Simulation summary

## Ba2Pd3P [Pmm2]
DFT-r2SCAN results
nearest-neighbour bond length d(Pd–P): 2.35 Å
nearest-neighbour Pd–Pd distance: 2.67 Å
nearest-neighbour bond length d(Ba–Pd): 3.28 Å

## FrCu₃O₂ [P3̄m1, trigonal]
DFT-r2SCAN results
nearest-neighbour bond length d(Cu–O): 1.83 Å
nearest-neighbour bond length d(Fr–O): 3.45 Å

## CoO₂ (cobalt dioxide) [Pnma, orthorhombic]
r2SCAN+U results
nearest-neighbour bond length d(Co–O): 1.82 Å

## SrRhAl₂ [Cmcm, orthorhombic]
DFT-r2SCAN results
nearest-neighbour bond length d(Rh–Al): 2.53 Å
nearest-neighbour bond length d(Sr–Rh): 3.04 Å